First-principles data

Crystal, Space group, System, Functional, Remark, Specific surface energy [J/m²]
Ti6CoCu5 (010), "Cmm2, no. 35", 19.4 Å thick layer, LDA, doubtful: it includes the strain energy of another functional's geometry, 1.9
Ba4Au3 (0001), "R-3m, no. 166", 9.1 Å thick layer, HSE06, doubtful: it includes the strain energy of another functional's geometry, 0.3
ordered Ta0.5Nb0.5N (11-20), "P-6m2, no. 187", 5.9 Å thick layer, MACE-MPA-0 (machine-learned potential), -, 2.5
AuCu5Sn6, P-31m, "(11-20) surface, 7.2 Å film", PET-OMat-S (machine-learned potential), -, 0.6
Rh2CoSn, I4/mmm, "(100) surface, 6.0 Å film", MS1, doubtful: it includes the strain energy of another functional's geometry, 1.8
La2LuScO6, P-6m2, "(11-20) surface, 5.6 Å film", SevenNet-0 (machine-learned potential), -, 1.0
ordered PbS0.5Te0.5 (001), "C2/m, no. 12", 21.5 Å thick layer, LDA, doubtful: it includes the strain energy of another functional's geometry, 0.5
ordered Ga0.5In0.5As (110), "Pmc21, no. 26", 10.7 Å thick layer, LAK, doubtful: it includes the strain energy of another functional's geometry, 0.5
ScCr2Te4 (010), "C2/m, no. 12", 9.9 Å thick layer, MACE-MPA-0 (machine-learned potential), -, 0.6
CsMnInCl6 (11-20), "P312, no. 149", 6.5 Å thick layer, PET-OMat-S (machine-learned potential), -, 0.1
Sn2Se3, R-3c, "(0001) surface, 9.7 Å film", TM, doubtful: the cell isn't fully relaxed, 0.2
V8Pt, I4/mmm, "(101) surface, 5.7 Å film", HSE06, doubtful: it includes the strain energy of another functional's geometry, 2.9
CaRu2Ga3, Cmcm, "(110) surface, 12.1 Å film", LDA, doubtful: it includes the strain energy of another functional's geometry, 1.7
Mg2Ru2P, P4/mbm, "(100) surface, 12.0 Å film", HSEsol, doubtful: it includes the strain energy of another functional's geometry, 2.1
YSc2S3 (10-10), "P-3m1, no. 164", 6.4 Å thick layer, PBEsol, -, 1.4
BaPdGe2 (10-10), "R-3m, no. 166", 12.4 Å thick layer, HSE06, doubtful: it includes the strain energy of another functional's geometry, 0.8
Sr2NiGe (11-20), "R3m, no. 160", 10.5 Å thick layer, PBEsol, -, 0.7
MgTaNi2 (110), "P4/mmm, no. 123", 6.5 Å thick layer, r²SCAN+rVV10, -, 2.0
TiRuRhZn (110), "F-43m, no. 216", 10.6 Å thick layer, PET-OMat-S (machine-learned potential), -, 1.9
DyRuAsO, P4/nmm, "(100) surface, 4.0 Å film", PBEsol, -, 1.5
Li3Tl2Br5, C2/m, "(010) surface, 8.3 Å film", r²SCAN, -, 0.2
WInO4 (001), "P21/c, no. 14", 10.6 Å thick layer, HSE12s+SOC, doubtful: it includes the strain energy of another functional's geometry, 0.4
Rb2SiF6, Fm-3m, "(110) surface, 11.9 Å film", r²SCAN, -, 0.2
AgCu6 (110), "Immm, no. 71", 8.4 Å thick layer, r²SCAN+SOC, doubtful: it includes the strain energy of another functional's geometry, 1.4
NaO2Br (010), "P21/c, no. 14", 11.3 Å thick layer, PBEsol, -, 0.2
ordered PbS0.6Se0.4 (100), "C2/m, no. 12", 12.2 Å thick layer, HSE06, -, 0.3
Cu2HgSiSe2Te2 (110), "Fmm2, no. 42", 14.8 Å thick layer, PET-OMat-S (machine-learned potential), -, 0.3
Hf2Sn (001), "I4/mmm, no. 139", 19.2 Å thick layer, r²SCAN, -, 2.8
Y2Ti2O5S2 (101), "I4/mmm, no. 139", 11.1 Å thick layer, r²SCAN+rVV10, -, 1.2
Hf4MoPd3 (110), "P4/mmm, no. 123", 11.5 Å thick layer, HSE12s, doubtful: it includes the strain energy of another functional's geometry, 1.8
Sc5ZrP6 (010), "C2/m, no. 12", 16.7 Å thick layer, r²SCAN, -, 1.6
BeZn3Se4, I-42m, "(100) surface, 13.8 Å film", PBEsol, -, 1.1